{"compound": "SrPdNi", "space_group": "Imma", "method": "r2SCAN", "DOS near E_F (about ±0.2 eV) [states/eV per atom]": 0.618}
{"compound": "BaNbAuAs2", "space_group": "I-4m2", "method": "r2SCAN", "ρ [g/cm3]": 7.916, "average nearest-neighbor distance [Å]": 2.793, "a [Å]": 4.221, "cell parameter along the c axis [Å]": 13.59, "avg. NN distance at the Au site (4 neighbors) [Å]": 2.613}
{"compound": "Hf3TiRh2", "space_group": "P4mm", "system": "-0.75% biaxial strain in the (001) plane", "method": "r2SCAN", "volume [Å³/atom]": 18}
{"compound": "LiBa2CuBi2", "space_group": "P-6m2", "method": "PET-MAD-S 1.6+D3(BJ) (machine-learned potential)", "compression modulus [GPa]": 33}